Calculated properties

formula, space group, functional, theoretical smallest direct gap [eV]
Cu2GaScS4, I-42m, N12-SX, 2.353